HISS predicts that the (101) surface of Ti3Sb (space group I4/mcm) (7.0 Å film) has a work function of 3.62 eV.
r²SCAN predicts that the (110) surface of Pd4In3Al (space group P4/mmm) (11.1 Å film) has a surface energy of 0.96 J/m2.
r²SCAN predicts that a neutral Pd vacancy (site 1 of 3) in PtPd3Ni4Si8 (space group Pm) (32-atom cell) has an average displacement of first-nearest-neighbor atoms away from the defect site of -0.064 Å and a maximum atomic displacement in the host lattice of 0.175 Å.
r²SCAN gives Fr2YInI6 (space group Fm-3m, cubic) a lattice constant a of 12.68 Å.
TM gives the Rh_i^{×} defect in La6RhZn2 (space group P-62m, hexagonal) (27-atom cell, chemical potentials of the pure elements) (remark: doubtful: it includes the strain energy of another functional's geometry) a defect formation energy of -1.21 eV.
PET-OMAD-S (machine-learned potential) predicts that Ag2ZnSiSe2Te2 (space group Fmm2, orthorhombic) has a volume of 26.3 Å^3/atom.
r²SCAN predicts that the P_Br^{×} defect in Zn2PBr (space group I-42d, tetragonal) (32-atom cell, chemical potentials of the pure elements) has a defect formation energy of 3.13 eV.
HSE06 gives a (010)-oriented surface of Sc5ZrN6 (space group C2/m, monoclinic) (4.8-Å-thick slab) a work function of 2.54 eV.
PBEsol predicts that the V_W^{×} defect in ZnWF6 (space group R-3, rhombohedral) (32-atom cell, chemical potentials of the pure elements) has a defect formation energy of 0.66 eV.
r2SCAN+D3(BJ)-ATM gives SnAgAuInBi (space group P3m1, trigonal) an E_form of 0.11 eV/atom.
r²SCAN predicts that the (11-20) surface of BaCdOPo (space group P63mc) (4.5 Å film) has a CBM depth below vacuum of 2.29 eV.
r²SCAN predicts that Al10As3P5Sb2 (space group Pm, monoclinic) (remark: doubtful: it includes the strain energy of another functional's geometry) has an E_mix (ref. Al5As4Sb and Al5P4Sb, both R-3m) of 7.793 meV per atom.